Computed values

The Be-Fe pair (Be_{Ga}–Fe_{Ga}) in α-gallium mononitride (most stable geometry for each charge state) was studied in DD-r²SCAN (remark: not checked against measurements), where its relaxation volume (charge +1, Fermi level at the valence band top) equals -3.6 Å³, its relaxation volume (charge +1, Fermi level at the conduction band bottom) equals 2.4 Å³, its slope of the formation energy with tensile biaxial strain in the (001) plane (charge +1, Fermi level at the valence band top) equals 114 meV/%, its slope of the formation energy with tensile strain under uniaxial stress along [100] (charge +1, Fermi level at the valence band top, minimum over orientations) equals 21 meV/% and its slope of the formation energy with tensile strain under uniaxial stress along [100] (charge +1, Fermi level at the valence band top, maximum over orientations) equals 74 meV/%.